First-principles data

monoclinic TbBiCl6 in C2, no. 5 / r2SCAN+rVV10 / formation energy per atom -1.9 eV per atom
orthorhombic HfSnTe3 in Pnma, no. 62 / r2SCAN+rVV10 / formation energy per atom -0.7 eV per atom
C10H7Br5O in P-1 / r2SCAN+rVV10 / formation energy per atom 0.0 eV per atom
monoclinic BaTiO3 in C2/c, no. 15 / r2SCAN / formation energy per atom -3.3 eV per atom [lab value: BaTiO3 (P4mm): formation enthalpy = -1659.8 kJ/mol (298 K)]